Calculated properties

TaNbGe [I4mm] by r2SCAN → room-temperature resistivity 24 micro-ohm cm
LaCo2B2 [I4/mmm], -3% biaxial strain in the (001) plane, other dimensions held by LDA → electronic density of states near the Fermi level (within about 0.2 eV) 0.440 states/eV per atom, strain energy per atom 32.32 meV per atom, half-trace of the in-plane stress tensor (compression negative) -14.29 GPa
monoclinic ordered SrNiRuSi1.5Ge0.5 [C2, monoclinic], biaxially strained by +0.75% in the (001) plane by r²SCAN+rVV10 → electronic density of states near the Fermi level (within about 0.2 eV) 0.352 states/eV per atom, strain energy per atom 1.195 meV per atom, half-trace of the in-plane stress tensor (compression negative) 1.430 GPa
tetragonal Ge1 Si5 [I-4m2, tetragonal], -2.4% axial strain along [001] at fixed cross-section by r2SCAN → strain energy per atom 6.140 meV per atom, σ_uniaxial (tensile > 0) -3.966 GPa